{"formula": "Hg2TiTeS", "sg": "P-3m1, No. 164", "case": "(0001) surface plane", "xc": "r2SCAN meta-GGA", "surface energy [J m⁻²]": 0.04}
{"formula": "DyGeSe3", "sg": "R-3, No. 148", "case": "neutral selenium vacancy defect", "xc": "HSE06+D3", "remark": "4f moments left out", "ΔM_tot per vacancy [μ_B]": 0.00}